Computed values

bare (100) face of TiN, reaction C6H6 → C6H5* + H* (by C-H scission, with the H going to the surface's N), 1.16 nm² periodic slab model; r2SCAN+rVV10 (remark: its electronic state is in doubt); d(H–N) of the new bond in the product 1.04 Å